DFT results

| formula | space group | functional | net magnetic moment [μB per atom] |
|---|---|---|---|
| LiCaGe2 | Pnma, #62 | GGA-PBE | 0.00 |